{"compound": "perovskite CaTiO3 with 1 W substituting for Ti and 1 Ca vacancy per 8 formula units", "system": "lowest arrangement found, stress-free, space group P1, pseudocubic axes a ≤ b ≤ c", "method": "PBEsol on r2SCAN+rVV10 geometries", "remark": "not checked against measurements", "average calcium Born charge along a [e]": 2.44, "mean Born effective charge Z*bb of Ca [e]": 2.43, "average c-axis Born charge of calcium [e]": 2.48, "average titanium Born charge along a [e]": 6.95, "mean Born effective charge Z*bb of Ti [e]": 6.76, "average c-axis Born charge of titanium [e]": 6.88}